formula & symmetry & system & theory & result \\
\hline
Ca$_3$Ag$_6$SnSi$_5$ & Fmm2, No. 42 & - & r²SCAN & density of states within about 0.4 eV of the Fermi level 0.288 states/eV per atom; energy of mixing from CaAg2Si2 and CaAg2Sn2 in the I4/mmm structure 14.74 meV/atom \\
RbBeF$_3$ & P2$_1$2$_1$2$_1$, No. 19 & neutral F vacancy defect (Vac$_{\mathrm{F}}$) (site 1 of 3), 40-atom host supercell, chemical potentials taken from the elemental phases & SevenNet-l3i5 (machine-learned potential) & defect formation energy 4.76 eV \\
NaAgF2 & R-3m & (010) surface, 9.8 Å film & HSE06 & calculated band gap 3.56 eV \\
ZrCuSn & P$\bar{6}$m2, No. 187 & (11$\bar{2}$0) surface, 4.4 Å thick film & vdW-DF2 & work function 4.26 eV \\